Simulation summary

1. CH2C(CH2)NH2 adsorbed on the (111) facet of NiSi2 with Si as the terminating layer: rev-vdW-DF2 (remark: this method missed its lab check) reaction energy to form it from the gases CH4, NH3 and H2 2.12 eV
2. CH2OH on N-terminated ε-TaN(10-11): optB88-vdW//rev-vdW-DF2 (remark: the same calculation in rev-vdW-DF2 missed its lab check) reaction energy to form it from the gases CH4, H2O and H2 -0.05 eV
3. amorphous indium gallium zinc oxide (In:Ga:Zn = 5:1:3 in atomic ratio) with interstitial fluorine, at a site where it rests at charge -1 as a fluoride ion, with F bonded to In at 2.16 Å, In at 2.16 Å, In at 2.40 Å, Fermi level at the conduction band minimum, against ½F2: DFT-HSE06 (remark: a learned potential made the glass; not checked against measurements; one site in one model; includes a lasting rearrangement of the glass) defect formation energy E^f[X^q] for q = -1 -2.57 eV
4. Ir(cyclo[CH2CHCHCHCHCH]) adsorbed on Ir(111): rev-vdW-DF2 (remark: this method missed its lab check) formation energy relative to Ir(s), CH4(g) and H2(g) 5.77 eV
5. Me-amd adsorbed on Ni/Si-terminated NiSi(010) (axes b < a < c), Me-amd: N,N'-dimethylacetamidinate: rev-vdW-DF2 (remark: this method missed its lab check) reaction energy to form it from the gases CH4, NH3 and H2 2.19 eV
6. Al(CH3)2 adsorbed on Al-terminated θ-CuAl2(001) precovered with 2.2 acac per nm², 1.83 nm² cell, acac: acetylacetonate: optB88-vdW//rev-vdW-DF2 (remark: the same calculation in rev-vdW-DF2 missed its lab check on clean surfaces; the surface itself rearranges; the layer has a lower arrangement that the search missed) formation energy relative to Al(s), CH4(g) and H2(g) 0.39 eV
7. MoO(C6H6)/Mo(111) adsorption system: rev-vdW-DF2 (remark: this method missed its lab check) reaction energy to form it from solid molybdenum and gaseous CH4, H2O and H2 2.81 eV
8. CCHCHCHCCH2CH2CO/Rh(211) adsorption system: RPBE//rev-vdW-DF2 (remark: the same calculation in rev-vdW-DF2 missed its lab check) reaction energy to form it from the gases CH4, H2O and H2 9.94 eV
9. SiN(CH3)2 surface species on an WSi2(112) slab (tetragonal, Si-terminated): rev-vdW-DF2 (remark: this method missed its lab check) energy of formation from CH4(g), NH3(g), SiH4(g) and H2(g) 0.82 eV
10. CH2CHCH adsorbed on the N/Ti-terminated TiN(100) surface: optB88-vdW//rev-vdW-DF2 (remark: the same calculation in rev-vdW-DF2 missed its lab check) formation energy referenced to gas-phase CH4 and H2 3.74 eV
11. chlorine substituting for oxygen in amorphous indium gallium zinc oxide (In:Ga:Zn = 10:1:1), at an O site originally bonded to Zn at 1.97 Å, In at 2.13 Å, Ga at 2.15 Å, In at 2.21 Å, Fermi level at the conduction band minimum, against ½Cl2 and ½O2: DD-PBE0 (remark: a learned potential made the glass; not checked against measurements; one site in one model) defect formation energy E^f[X^q] for q = +1 1.30 eV
12. CH3O adsorbed on Si-terminated Mo5Si3(110): rev-vdW-DF2 (remark: this method missed its lab check) reaction energy to form it from the gases CH4, H2O and H2 -0.10 eV
13. O-site vacancy in 1:5 In:Zn amorphous oxide (cation atomic ratio), mean over sites, Fermi level at the conduction band minimum, against ½O2: DD-PBE0 (remark: a learned potential made the glass; not checked against measurements) defect formation energy E^f[X^q] for q = +2 3.37 eV
14. O vacancy in the near-interface region of amorphous HfO2 on a single WSe2 layer, 2.0 Å into the amorphous HfO2 from interface 2, at a site bonded to 3 Hf, Fermi level at the VBM of monolayer WSe2, against O2 molecules: HSE06+D3(BJ) (remark: one site in one model; not checked against measurements) E^f (q = +1) 4.50 eV
15. SiClF2 adsorbed on Si-terminated ZrSi2(021) (axes c < a < b): rev-vdW-DF2 (remark: this method missed its lab check) energy of formation from HF(g), SiH4(g), HCl(g) and H2(g) -4.29 eV
16. oxygen interstitial (O_i) in amorphous In-Zn oxide with In:Zn = 2:1, at a site where it rests at charge 0 as a peroxide ion, with O bonded to In at 2.21 Å, In at 2.27 Å, In at 2.27 Å, and O bonded to In at 2.09 Å, In at 2.36 Å, In at 2.64 Å, Fermi level at the conduction band minimum, against ½O2: DFT-r2SCAN (remark: a learned potential made the glass; not checked against measurements, and a related check on crystals missed; a single hole may be bound too weakly; one site in one model) defect formation energy E^f[X^q] for q = -1 0.26 eV
17. PH2 adsorbed on the Co/Si-terminated CoSi(100) surface: r²SCAN+rVV10//rev-vdW-DF2 (remark: the same calculation in rev-vdW-DF2 missed its lab check; the slab's lower magnetic state isn't used) formation energy referenced to gas-phase PH3 and H2 -1.41 eV
18. a C vacancy near the interface of SiO2 on the polar faces of 4H-SiC, 5.8 Å into the 4H-SiC from interface 2, the C face, (000-1), of 4H-SiC against SiO2, at a site bonded to 4 Si, Fermi level at the VBM of 4H-SiC, against graphite: HISS (remark: one site in one model; not checked against measurements) E^f (q = +2) 1.47 eV, E^f (q = +1) 3.39 eV, E^f (q = 0) 5.42 eV, E^f (q = -1) 8.60 eV, E^f (q = -2) 11.65 eV
19. interstitial O in amorphous InGaZnO4, at a site where it rests at charge 0 as a peroxide ion, with O bonded to Ga at 1.91 Å, Ga at 2.08 Å, and O bonded to Zn at 2.00 Å, In at 2.17 Å, Fermi level at the conduction band minimum, against ½O2: DD-PBE0 (remark: a learned potential made the glass; not checked against measurements, and a related check on crystals missed; one site in one model) defect formation energy E^f[X^q] for q = 0 1.09 eV
20. Nb(N(CH3)2) on the Si-terminated NbSi2(10-12) surface: RPBE//rev-vdW-DF2 (remark: the same calculation in rev-vdW-DF2 missed its lab check) reaction energy to form it from solid niobium and gaseous CH4, NH3 and H2 1.29 eV
21. Ta(CH3NCH2)(N(CH3)2) adsorbed on Si-terminated TaSi2(10-12): optB88-vdW//rev-vdW-DF2 (remark: the same calculation in rev-vdW-DF2 missed its lab check) reaction energy to form it from solid tantalum and gaseous CH4, NH3 and H2 1.84 eV
22. CH3C(O)CHC(CH2)O adsorbed on Ru(10-15): RPBE//rev-vdW-DF2 (remark: the same calculation in rev-vdW-DF2 missed its lab check) reaction energy to form it from the gases CH4, H2O and H2 5.83 eV
23. SiICH2CHCH2 adsorbed on the Co/Si-terminated CoSi2(110) surface: RPBE//rev-vdW-DF2 (remark: the same calculation in rev-vdW-DF2 missed its lab check; the surface itself rearranges) energy of formation from CH4(g), SiH4(g), HI(g) and H2(g) 1.94 eV
24. Ti(CH3NCH2) adsorbate on Al-terminated γ-TiAl (110): r²SCAN+rVV10//rev-vdW-DF2 (remark: the same calculation in rev-vdW-DF2 missed its lab check; the slab's lower magnetic state isn't used) reaction energy to form it from solid titanium and gaseous CH4, NH3 and H2 1.29 eV
25. amorphous indium gallium zinc oxide (In:Ga:Zn = 1:3:2 in atomic ratio) with interstitial oxygen, at a site where it rests at charge 0 as a peroxide ion, with O bonded to Ga at 1.87 Å, Zn at 2.05 Å, and O bonded to Zn at 2.07 Å, In at 2.14 Å, Fermi level at the conduction band minimum, against ½O2: HISS (remark: a learned potential made the glass; not checked against measurements, and a related check on crystals missed; a single hole may be bound too weakly; one site in one model; a lower form of another sort isn't counted) defect formation energy E^f[X^q] for q = -1 0.23 eV
26. interstitial O in amorphous In-Ga-Zn oxide (In:Ga:Zn = 5:1:6), at a site where it rests at charge 0 as a peroxide ion, with O bonded to Zn at 2.04 Å, In at 2.22 Å, and O bonded to In at 2.36 Å, In at 2.44 Å, In at 2.47 Å, Fermi level at the conduction band minimum, against ½O2: DD-PBE0 (remark: a learned potential made the glass; not checked against measurements, and a related check on crystals missed; one site in one model; includes a lasting rearrangement of the glass) defect formation energy E^f[X^q] for q = -2 -1.38 eV
27. CH3C(N)NCH2 adsorbed on Cu(111): rev-vdW-DF2 (remark: this method missed its lab check) reaction energy to form it from the gases CH4, NH3 and H2 4.55 eV
28. CHNH adsorbed on Co(0001): RPBE//rev-vdW-DF2 (remark: the same calculation in rev-vdW-DF2 missed its lab check) reaction energy to form it from the gases CH4, NH3 and H2 2.11 eV
29. COH adsorbed on the (110) facet of Al3Ta with Al as the terminating layer: RPBE//rev-vdW-DF2 (remark: the same calculation in rev-vdW-DF2 missed its lab check) reaction energy to form it from the gases CH4, H2O and H2 2.98 eV
30. SiHCH3 adsorbed on Si-terminated PtSi(011) (axes b < a < c): RPBE//rev-vdW-DF2 (remark: the same calculation in rev-vdW-DF2 missed its lab check) reaction energy to form it from the gases CH4, SiH4 and H2 0.23 eV
31. a Si vacancy near the interface of pseudomorphic Si0.75Ge0.25 on Si(001), 4.8 Å into the Si0.75Ge0.25 from interface 1, at a site bonded to 4 Si, Fermi level at the VBM of Si0.75Ge0.25, against Si: DFT-HSE06 (remark: one site in one model; a nearby site is lower; a lower state of another sort isn't counted; includes a wider rearrangement of the stack; not checked against measurements) E^f (q = -1) 4.21 eV
32. F on O's site in amorphous In-Ga-Zn oxide (In:Ga:Zn = 1:4:1), at an O site originally bonded to Ga at 1.88 Å, Ga at 1.89 Å, Ga at 2.00 Å, Fermi level at the conduction band minimum, against ½F2 and ½O2: DFT-r2SCAN (remark: a learned potential made the glass; not checked against measurements; one site in one model; may include the glass's own relaxation; includes a lasting rearrangement of the glass) defect formation energy E^f[X^q] for q = +1 -0.65 eV